{"compound": "clean AlN(10-10) surface with an adsorbed Mo_5 cluster", "system": "lowest form found, unreacted with the surface", "method": "r2SCAN+rVV10", "remark": "this method missed its lab check; a larger cell may hold a lower, longer shape", "Eb/n relative to isolated adatoms (positive = attractive) [eV]": 1.73, "detachment energy of one atom to an isolated adatom [eV]": 2.47, "energy per atom above the bulk-metal reference [eV]": 2.07, "per-atom atomisation energy of the adsorbed cluster into gas-phase atoms, leaving the clean slab [eV]": 3.92, "E_3 + E_2 − EN (adsorbed clusters, N the total number of atoms) [eV]": 2.31}
{"compound": "N vacancy in a stack of orthorhombic Hf0.5Zr0.5O2 between TiN(111) electrodes", "system": "3.5 Å inside the electrode from interface 1, at a site bonded to 6 Ti, 6.3×10¹³ per cm²", "method": "DFT-HSE06", "remark": "one site in one model; run without spin; not checked against measurements", "formation energy at the metal gate Fermi level, chemical potential from N2 molecules [eV]": 2.78}